When Y-doped polar orthorhombic Hf0.5Zr0.5O2 (Pca2₁) with Y on 6.25% of cation sites and charge-compensating vacancies on 1.56% of O sites (epitaxially strained to the (001) plane of the polar phase at 0% biaxial strain, in its own lowest-energy orientation, single Hf15Zr15Y2O63 SQS) is calculated with r2SCAN+rVV10 (remark: not checked against measurements), the energy above the polar Pca2_1 film is 0.0 meV per formula unit.